Calculated properties

crystal; space group; functional; result
Co2 In2 La7; Cmmm; r2SCAN; heat of formation -0.2 eV/atom
Cr1 Hf1 P1; Pnma; r2SCAN; "average Bader volume of Hf 13.8 Å³; average Bader volume of Cr 11.9 Å³; average Bader volume of P 18.8 Å³"
Sc6InSi2; Immm; r2SCAN; "N_3d(EF) of Sc in states/(eV·Sc atom) 0.87; N_5s(EF) of In in states/(eV·In atom) 0.009; N_5p(EF) of In in states/(eV·In atom) 0.12; N_3p(EF) of Si in states/(eV·Si atom) 0.12"
K1 Na1 S3 Zr1; C2/c; HSE06; "calculated direct band gap 3.03 eV; calculated band gap in the presence of spin-orbit coupling 2.80 eV"
C28H24N6; P-1; r²SCAN+rVV10; "electron density-of-states effective mass 4.3 m₀; CB effective density of states at 300 K 2.2e+20 cm⁻³; spacing of the two lowest CBs 0.05 eV; mh 8.7 m₀; m*_DOS,h 8.8 m₀; 300 K effective density of valence-band states NV 6.6e+20 cm⁻³"
H2 O6 P2 Ti1; P-3; r²SCAN+U+rVV10; effective mass of electrons in the (001) plane 3.2 m₀
Fe1 Rh1 V4; P4/mmm; r2SCAN; "bulk resistivity times mean free path along the axis where the product is largest 22.9 ×10⁻¹⁶ Ω m²; transport spin polarization Pt 7 %"
La3Y2Mg3; Immm; r2SCAN; "magnetization 0.039 T; spin polarization of the density of states at the Fermi level 2 %"